{"compound": "AlInNb2O8", "space_group": "P2", "method": "HISS", "bulk modulus K [GPa]": 222}
{"compound": "Ga₃BP₄", "space_group": "Pmm2, #25", "method": "GFN1-xTB (tight binding)", "bulk modulus K [GPa]": 81}
{"compound": "ordered Ta₀.₅Nb₁.₅CN", "space_group": "P3m1, #156", "method": "SevenNet-0 (machine-learned potential)", "bulk modulus K [GPa]": 270}
{"compound": "Hf₂Al intermetallic", "space_group": "P6₃/mmc, #194", "method": "PET-MAD-S 1.6 (machine-learned potential)", "bulk modulus K [GPa]": 110}
{"compound": "ordered Ag₂CdSiSe₀.₅S₃.₅", "space_group": "Pm, #6", "method": "PET-OMat-S (machine-learned potential)", "bulk modulus K [GPa]": 53}
{"compound": "AuGeP₂", "space_group": "I4̄2d, #122", "method": "DFT-PBEsol", "bulk modulus K [GPa]": 90}
{"compound": "Ti₃MoC₄ (titanium molybdenum carbide)", "space_group": "R3̄m, #166", "method": "SevenNet-0 (machine-learned potential)", "bulk modulus K [GPa]": 277}
{"compound": "NiZnGe (nickel zinc germanide)", "space_group": "P4/nmm, #129", "method": "DFT-PBEsol", "bulk modulus K [GPa]": 121}
{"compound": "monoclinic Ag₂CO₃", "method": "PET-OMAD-S (machine-learned potential)", "bulk modulus K [GPa]": 68}
{"compound": "TlSrSCl", "space_group": "R3m, #160", "method": "PET-OMat-S (machine-learned potential)", "bulk modulus K [GPa]": 15}
{"compound": "Al8Cu3Ir", "space_group": "P422", "method": "DFT-PBEsol", "bulk modulus K [GPa]": 119}
{"compound": "Mg2ZrO4", "space_group": "C2/m", "method": "DFT-PBEsol", "bulk modulus K [GPa]": 137}